First-principles data

compound; method; energy relative to the starting structure [eV]
Si host + 1 B + 1 Sb − 4 Si (config. 692322); PBEsol; -1.26